Computed values

Calculations on the Σ9 (221) symmetric tilt boundary about [1-10] in fcc Cu, with Pb on a Cu site (80-site bicrystal (narrowest width 5.1 Å, GBs 12 Å apart) with one Pb per 0.39 nm² of GB, stretched normal to the GB plane at 0 K with the lateral cell vectors frozen) with r2SCAN (remark: not checked against measurements; a rearranged structure's, as it gave way in part first, so it may depend much on the loading steps; usually a few % past an instability) yield an ideal tensile strength (the highest normal stress) of 11.6 GPa.